a mean-field microkinetic model on rev-vdW-DF2 (worse than guessing on published processes) predicts that thermal (plasma-free) ALD of Ru on Ru(10-11), Ru(chd)(CO)3 + O3 chemistry (doses: 10 Pa for 2 s then 100 Pa for 10 s, with 5 s purges, chd: 1,3-cyclohexadiene) (remark: this model missed its lab check; the precursor already loosens a ligand as it lands; the model has no sink for the precursor's carbon, so any that stays limits growth; saturation is unsure, as dense layers rebuild the surface; by-products leave only because the model's crowding weakens their binding; unlimited, CVD-like growth from an endless supply of gas) has a net number of Ru atoms deposited per unit area per cycle at 200 °C of 1700 atoms/nm².